DFT results

| Crystal | System | Functional | Remark | Result |
|---|---|---|---|---|
| reaction Zn(C2H5)* + H* → Zn* + C2H6* on Ru(0001) precovered with 11.8 O per nm² | in-plane cell area 1.02 nm² | optB88-vdW//rev-vdW-DF2 | this method puts whole depositions too far uphill | ΔE_rxn (species adsorbed separately) 0.07 eV |
| Mo(110) (clean surface) | reaction Ru(EtCp)2 → Ru(EtCp)* + EtCp* (Ru(EtCp)2 = bis(ethylcyclopentadienyl)ruthenium), A = 1.12 nm² per cell | r²SCAN+rVV10 | not checked against measurements | reaction energy with the products still adsorbed and the surface annealed, referenced to the separated reactants -4.30 eV |